Computed values

* silver zinc tin sulfide (Ag2ZnSnS4) (space group P2): DFT-PBEsol cell volume per atom 22.6 Å³ per atom
* Fe7Ge6Zr4 (space group Im-3m), +1.5% biaxial strain in the (001) plane: DFT-PBEsol (remark: doubtful) cell volume per atom 14.4 Å³ per atom
* N2RuVZr (space group R3m): DFT-PBEsol cell volume per atom 11.3 Å³ per atom
* Au4Ti (space group I4/m): DFT (LDA) cell volume per atom 16.2 Å³ per atom
* BaNi2Si (space group R3m): DFT-PBEsol cell volume per atom 19.6 Å³ per atom
* Li7Zn (space group Fm-3m): DFT-PBEsol cell volume per atom 17.8 Å³ per atom
* Pt2Se5Te3Zr2 (space group Pm), -0.8% uniaxial strain along [100]: rev-vdW-DF2 cell volume per atom 24.5 Å³ per atom
* WCo3Al2 (space group P4/mmm): DFT-PBEsol cell volume per atom 11.7 Å³ per atom
* Ba2Ca2Sb2Se (space group I4/mmm): DFT-HSE06 cell volume per atom 37.2 Å³ per atom
* Na2CdPbO4 (space group P2/m): DFT-r2SCAN cell volume per atom 13.2 Å³ per atom
* Ge4Hf3Pd4Zr (space group Pm), -0.5% biaxial strain in the (001) plane: PET-OMat-S (machine-learned potential) cell volume per atom 17.0 Å³ per atom
* C2H6Cl5SeTa (space group Cmc21): HSE06+D3 cell volume per atom 18.0 Å³ per atom
* Zr3TiO8 (space group I-42m), +1.6% biaxial strain in the (001) plane: rigid-ion Morse (force field) cell volume per atom 11.5 Å³ per atom
* BaSrO2 (space group P-6m2): PET-MAD-S 1.6 (machine-learned potential) cell volume per atom 18.7 Å³ per atom
* TiCo (space group Pm-3m), +2% biaxial strain in the (110) plane: MACE-MPA-0 (machine-learned potential) cell volume per atom 13.5 Å³ per atom
* Ti3Pd2PtIn3 (space group P-62m): DFT-HSE06 cell volume per atom 17.5 Å³ per atom
* GaAl3P2As2 (space group Amm2), -2.4% biaxial strain in the (010) plane: PET-OMat-S (machine-learned potential) cell volume per atom 21.5 Å³ per atom
* HfS8Sn2Ti (space group C2/m): DFT-PBEsol cell volume per atom 22.0 Å³ per atom
* BiCsO5Sr2 (space group Immm): SevenNet-l3i5 (machine-learned potential) cell volume per atom 18.4 Å³ per atom
* Al4Co2Pd (space group Imm2): DFT-PBEsol cell volume per atom 13.1 Å³ per atom
* Ti2CoRuSi2 (space group R3m): DFT-r2SCAN cell volume per atom 15.5 Å³ per atom
* tellurium tetraiodide (TeI4) (space group I41/amd): SevenNet-0+D3(BJ) (machine-learned potential) cell volume per atom 41.0 Å³ per atom
* Sn2TeSe6 (space group P-31m): rev-vdW-DF2 cell volume per atom 26.8 Å³ per atom
* Al3Ga2InN6 (space group P3m1): DFT-HSE06 cell volume per atom 11.5 Å³ per atom